Si impurity in the Σ19 (116)[1-10] symmetric tilt boundary of bcc molybdenum, 1.63 solute atoms per nm² by PBEsol (remark: the same calculation in r2SCAN missed its lab check) => segregation energy from its most stable site in bulk Mo (negative if bound) (most stable site) -1.51 eV